First-principles data

- amorphous In-Zn oxide (In:Zn = 1:1), O atom (bonded to 1 In and 3 Zn; 2.94 Å from the defect) at an O vacancy holding one H (charge +1; as H on metal; the missing O was bonded to 3 In; nearest metals In at 1.9 Å, In at 2.3 Å, In at 2.6 Å, Zn at 3.3 Å and Zn at 3.3 Å): HSE06 on r²SCAN geometries (remark: such values missed their lab check; a learned potential made the glass; includes a lasting rearrangement of the glass) C_Q(¹⁷O) 2.19 MHz
- amorphous In-Ga-Zn-O (In:Ga:Zn = 1:1:4), O atom (bonded to 1 Ga and 2 Zn; to 1 Ga and 3 Zn without the defect; 3.89 Å from the defect) at interstitial H (charge +1; as a hydroxyl; nearest metals Zn at 2.4 Å, In at 2.5 Å, Zn at 2.5 Å, In at 2.6 Å and Zn at 2.7 Å): HSE06 on r²SCAN geometries (remark: such values missed their lab check; a learned potential made the glass; includes a lasting rearrangement of the glass) C_Q(¹⁷O) 4.30 MHz
- amorphous In-Ga-Zn-O (In:Ga:Zn = 1:2:1), O atom (bonded to 1 In and 2 Ga; 3.85 Å from the defect) at an O vacancy holding two H (charge 0; as two H on metals; the missing O was bonded to 1 In, 1 Ga and 1 Zn; nearest metals Zn at 1.8 Å, Ga at 2.1 Å, In at 2.6 Å, Ga at 3.1 Å and Ga at 3.2 Å): LAK on r²SCAN geometries (remark: such values missed their lab check; a learned potential made the glass) C_Q(¹⁷O) 5.39 MHz
- amorphous In-Ga-Zn-O (In:Ga:Zn = 1:4:1), O atom (bonded to 2 In, 1 Ga and 1 Zn; 2.84 Å from the defect) at an O vacancy (charge 0; the missing O was bonded to 3 In and 1 Ga; nearest metals Ga at 1.6 Å, In at 1.8 Å, In at 2.6 Å, In at 2.7 Å and Ga at 3.2 Å): DFT (r2SCAN) (remark: such values missed their lab check; a learned potential made the glass) C_Q(¹⁷O) 2.55 MHz, ηQ 0.34
- amorphous In-Ga-Zn-O (In:Ga:Zn = 2:3:1), O atom (bonded to 1 In and 2 Ga; 3.24 Å from the defect) at an O vacancy (charge 0; the missing O was bonded to 1 In, 1 Ga and 1 Zn; nearest metals In at 1.8 Å, Ga at 2.0 Å, Zn at 2.2 Å, In at 3.3 Å and In at 3.5 Å): HSE06 on r²SCAN geometries (remark: such values missed their lab check; a learned potential made the glass; includes a lasting rearrangement of the glass) C_Q(¹⁷O) 5.53 MHz
- amorphous ternary oxide containing indium and gallium in a mole ratio of 1 to 1, O atom (bonded to 4 In; 2.54 Å from the defect) at an O vacancy (charge 0; the missing O was bonded to 3 In and 1 Ga; nearest metals Ga at 1.6 Å, In at 2.1 Å, In at 2.3 Å, In at 2.6 Å and In at 3.2 Å): DFT (r2SCAN) (remark: such values missed their lab check; a learned potential made the glass) C_Q(¹⁷O) -1.82 MHz, ηQ 0.61
- amorphous InGaZnO4 (cooled at 270 K/ps), O atom (bonded to 2 In and 2 Ga; 2.87 Å from the defect) at an O vacancy with one H 4.0 Å away (charge +1; as H on metal; the missing O was bonded to 1 In and 2 Zn; the metals nearest to the vacant site are Zn at 1.8 Å, In at 2.2 Å, Zn at 2.3 Å, In at 2.8 Å and Ga at 3.1 Å): DFT (r2SCAN) (remark: such values missed their lab check; a learned potential made the glass; includes a lasting rearrangement of the glass) C_Q(¹⁷O) 3.64 MHz, ηQ 0.15
- amorphous ternary oxide containing gallium and zinc in a mole ratio of 2 to 1, O atom (bonded to 2 Ga and 1 Zn at 1.82 to 1.99 Å) (the lower in coupling of 2 such), non-defective cell, melt-quench realization 6: LAK on r²SCAN geometries (remark: such values missed their lab check; a learned potential made the glass; the sign means little, as η is near 1) C_Q(¹⁷O) 4.92 MHz
- amorphous ternary oxide containing indium and zinc in a mole ratio of 1 to 2, O atom (neighbours Zn at 1.94 Å (which has 4 O), Zn at 2.03 Å (5 O), In at 2.11 Å (5 O), Zn at 2.11 Å (3 O); 2.76 Å from the defect) at interstitial H (charge -1; as H on metal; nearest metals Zn at 1.6 Å, Zn at 1.9 Å, In at 2.2 Å, Zn at 3.0 Å and In at 3.4 Å): LAK on r²SCAN geometries (remark: such values missed their lab check; a learned potential made the glass; usually not the lowest form at this charge; the sign means little, as η is near 1) C_Q(¹⁷O) -2.67 MHz, ηQ 0.91
- amorphous ternary oxide containing indium and gallium in a mole ratio of 2 to 1, O atom (bonded to 3 In and 1 Ga at 1.84 to 2.57 Å), non-defective cell, melt-quench realization 4: LAK on r²SCAN geometries (remark: such values missed their lab check; a learned potential made the glass) C_Q(¹⁷O) 2.77 MHz
- amorphous In-Ga-Zn-O (In:Ga:Zn = 1:3:6), O atom (bonded to 1 Ga and 3 Zn; 3.21 Å from the defect) at an O vacancy (charge 0; the missing O was bonded to 1 Ga and 3 Zn; nearest metals Ga at 1.6 Å, Zn at 1.6 Å, Zn at 2.1 Å, Zn at 2.4 Å and Ga at 3.4 Å): HSE06 on r²SCAN geometries (remark: such values missed their lab check; a learned potential made the glass) C_Q(¹⁷O) 2.78 MHz
- amorphous In-Ga-Zn-O (In:Ga:Zn = 2:1:3), O atom (bonded to 1 In and 3 Zn; 3.72 Å from the defect) at interstitial H (charge -1; as H on metal; nearest metals Zn at 1.7 Å, In at 1.9 Å, Zn at 2.9 Å, Zn at 3.4 Å and Ga at 3.5 Å): LAK on r²SCAN geometries (remark: such values missed their lab check; a learned potential made the glass; usually not the lowest form at this charge; includes a lasting rearrangement of the glass) C_Q(¹⁷O) -1.87 MHz